Simulation summary

1. trigonal Cr2N (dichromium nitride) (P-31m): DFT-HSE06 spin moment at the Cr site 2.70 μ_B
2. pseudo-hollandite Cr5TlSe8: PBE+U spin moment at the Cr site 3.20 μ_B
3. rhombohedral Cr2(SO4)3 (chromium(III) sulfate) (R-3): MS2 spin moment at the Cr site 2.38 μ_B
4. HgCr2S4 (Fd-3m): OFR2 spin moment at the Cr site 2.68 μ_B [lab value: ordered moment 2.71 μB (for Cr, 4.2 K)]